At the PBEsol level, triclinic yttrium scandium tantalum oxide YScTa2O8 in P1 shows an enthalpy of mixing ΔH_mix from the P21 end members YTaO4 and ScTaO4 of 8.218 meV atom⁻¹.